{"formula": "low-cristobalite SiO2(101) (single-silanol coverage: 4.9 nm⁻²)", "case": "band of the antisymmetric Hf-O stretch of O bonded to C and Hf (one mode per cell) at the reacting site after the step O-H* + Hf(OMe)4 → O-Hf(OMe)3* + MeOH, cell area 1.6 nm²", "xc": "rev-vdW-DF2", "remark": "the product may have lower forms", "average bond length for the stretching mode [Å]": 1.994}
{"formula": "Σ33 (714)[11-2] symmetric tilt grain boundary in bcc Nb", "xc": "PBEsol + Landauer transport", "remark": "the same calculation in r2SCAN missed its lab check", "specific resistance [fΩ m²]": 0.576, "mean electron reflectance [%]": 52.3, "conductance per area from the Landauer formula [×10¹⁵ S/m²]": 0.9093}